Q: What does PBE give for the (100) face of orthorhombic TiIrSi2 (titanium iridium silicide) [Pmn2_1] (d_slab = 3.9 Å)?
A: The work function is 4.53 eV.

Q: What does PBE give for cubic Ba-Sr compound Ba3Sr [Fm-3m]?
A: The density of states within about 0.4 eV of the Fermi level is 1.121 states/eV per atom.